DFT results

Q: What does r2SCAN give for RbVCl₆ in F-43m?
A: The density is 2.42 g/cm³, the energy above competing phases is 27 meV/atom and the cohesive energy is 3.13 eV/atom.